First-principles data

interstitial H near the Si3N4/Al0.25Ga0.75N interfaces on both polar faces, 0.1 Å into the amorphous Si3N4 from interface 2, the N face, (000-1), of Al0.25Ga0.75N against Si3N4, bonded to 1 N at charge +1, bonded to 1 Si at charge -1 | HSE06 hybrid DFT (remark: one site in one model; a metastable level; includes a wider rearrangement of the stack; the H stays a proton, with its electrons on the stack's own atoms; its depth differs with its charge; this method missed its lab check) | 0/-1 trap level above the Al0.25Ga0.75N valence band edge 1.86 eV | E_CBM(Al0.25Ga0.75N) − ε(0/-1) 1.86 eV | thermodynamic transition level ε(0/-1) relative to the valence band maximum of amorphous Si3N4 1.36 eV | separation between the amorphous Si3N4 conduction-band edge and the 0/-1 trap level, E_C − E_t 3.08 eV